Computed values

GGA-PBEsol run on Ir₂Co (space group C2/m), (100) face, t_film = 4.7 Å finished: surface energy = 3.30 J/m2
r²SCAN+rVV10 run on CoAuCuSn₃ (space group P3̄m1), (101̄0) face, t_film = 10.6 Å finished: surface energy = 1.22 J/m2
HSE run on BaGdO₃ (space group R3̄c), (101̄0) face, t_film = 7.1 Å (remark: doubtful: it includes the strain energy of another functional's geometry) finished: surface energy = 0.61 J/m2
LDA run on BaRh₂Ge₂ (space group I4/mmm), (101) face, t_film = 11.8 Å (remark: doubtful: it includes the strain energy of another functional's geometry) finished: surface energy = 1.44 J/m2